Computed values

| formula | symmetry | system | theory | remark | energy barrier for migration parallel to [100] [eV] | upper-bound migration barrier for diffusion in the (010) plane [eV] | upper-bound activation energy for migration in three dimensions [eV] |
|---|---|---|---|---|---|---|---|
| ZrSi2 (zirconium disilicide) | Cmcm, orthorhombic | vacancy-mediated La diffusion, substitutional on the Si site, bound to V_Si, lattice parameters c < a < b | r²SCAN | not checked against measurements; activation energies built on it missed their lab check | 2.16 | 2.25 | 3.78 |